Simulation summary

Fe1 Pd4 Pt4 (C2/m, No. 12) by HSE06 hybrid DFT (remark: doubtful: it includes the strain energy of another functional's geometry) -> energy of formation -0.21 eV per atom
ordered Y₂OI₁.₅Br₀.₅ (Cm, No. 8) by rev-vdW-DF2 -> energy of formation -2.30 eV per atom
Al1 Ge1 P1 (P3m1, No. 156) by DFT (PBEsol) -> energy of formation -0.33 eV per atom
Ba2HgSb2 (Cmc21) by DFT (PBEsol) -> energy of formation -0.87 eV per atom
Al4 Cu5 Ni1 (P3m1, No. 156) by PET-OMat-S (machine-learned potential) -> energy of formation 0.00 eV per atom
ordered Li₂Mg₀.₅Cd₀.₅CoN₂ (Pm, No. 6) by SOGGA (remark: not the ground state) -> energy of formation -0.10 eV per atom
ordered Sn₀.₅Ge₀.₅Se₂ (P2/m, No. 10) by rev-vdW-DF2 -> energy of formation -0.22 eV per atom
Co1 Mn5 (Cmmm, No. 65) by r2SCAN meta-GGA (remark: doubtful: it includes the strain energy of another functional's geometry) -> energy of formation 0.25 eV per atom
Ta2Ru (P4/mmm) by AM05 (remark: doubtful: it includes the strain energy of another functional's geometry) -> energy of formation -0.25 eV per atom
Co2 Cu3 Zr3 (P6̄2m, No. 189) by r2SCAN meta-GGA -> energy of formation -0.14 eV per atom
SrBe2P2 (I4/mmm) by LAK (remark: doubtful: it includes the strain energy of another functional's geometry) -> energy of formation -0.77 eV per atom
Br2 Cl2 Cs2 Pt1 (Pmm2, No. 25) by r2SCAN meta-GGA -> energy of formation -1.54 eV per atom
Mo1 Nb1 S4 (Pmmn, No. 59), free-standing 2D crystal, 1 layer by rev-vdW-DF2 -> energy of formation -1.04 eV per atom
Fr2 H6 Pd1 (Fm3̄m, No. 225) by HSE06 hybrid DFT -> energy of formation -0.24 eV per atom
In1 Sb1 Te2 (P2₁/m, No. 11), free-standing 2D crystal, 1 layer by HSE06 hybrid DFT (remark: doubtful: it includes the strain energy of another functional's geometry) -> energy of formation -0.12 eV per atom
Hf1 S6 V1 Zr1 (Cm, No. 8) by r2SCAN+D3(BJ)-ATM (remark: doubtful: it includes the strain energy of another functional's geometry) -> energy of formation -1.57 eV per atom
ordered HfTe₀.₅Se₃.₅ (Pm, No. 6) by DFT-LDA (remark: doubtful: it includes the strain energy of another functional's geometry) -> energy of formation -0.74 eV per atom
Au1 Cl2 K1 (P6₃/mmc, No. 194) by WC (remark: doubtful: it includes the strain energy of another functional's geometry) -> energy of formation -1.07 eV per atom
Ge4 Ni3 Pd1 Pt4 (I4̄2m, No. 121) by DFT (PBEsol) -> energy of formation -0.41 eV per atom
Al2 Ga4 P1 Sb5 (R3, No. 146) by DFT (PBEsol) -> energy of formation -0.13 eV per atom
Ag1 Hf1 In1 S3 (Cmcm, No. 63) by rMS-RPBEl (remark: doubtful: it includes the strain energy of another functional's geometry) -> energy of formation -0.81 eV per atom
Bi3 In1 Se6 (P2₁/m, No. 11) by N12 (remark: doubtful: it includes the strain energy of another functional's geometry) -> energy of formation -0.32 eV per atom
ordered In₀.₄Ga₀.₄Al₀.₂N (Cm, No. 8) by r2SCAN+SOC (remark: doubtful: it includes the strain energy of another functional's geometry) -> energy of formation -0.57 eV per atom
Ag1 F4 Sc1 (P2₁/c, No. 14) by AM05 (remark: doubtful: it includes the strain energy of another functional's geometry) -> energy of formation -2.98 eV per atom
Br4 Cl2 Re1 Tl2 (C2/m, No. 12) by HSE06 hybrid DFT (remark: not the ground state) -> energy of formation -0.86 eV per atom
Al3 Ni1 Sc3 Si2 (P6̄2m, No. 189) by DFT-LDA (remark: doubtful: it includes the strain energy of another functional's geometry) -> energy of formation -0.79 eV per atom
Pt4NiAg (P4/mmm) by BEEF-vdW (remark: doubtful: it includes the strain energy of another functional's geometry) -> energy of formation 0.01 eV per atom
Ca5 S6 Sr1 (C2/m, No. 12) by PET-MAD-S 1.6+D3(BJ) (machine-learned potential) -> energy of formation -2.57 eV per atom
Mg1 Sn1 Zr6 (P6̄m2, No. 187) by PET-OMat-S (machine-learned potential) -> energy of formation -0.18 eV per atom
Cu1 Fe2 Hf1 Zr1 (Cc, No. 9) by PET-OMat-S (machine-learned potential) -> energy of formation -0.13 eV per atom
B1 In3 P4 (Pmm2, No. 25) by AM05 (remark: doubtful: it includes the strain energy of another functional's geometry) -> energy of formation -0.06 eV per atom
Hg1 Pb3 Se6 Sn2 (C2/m, No. 12) by r2SCAN meta-GGA -> energy of formation -0.48 eV per atom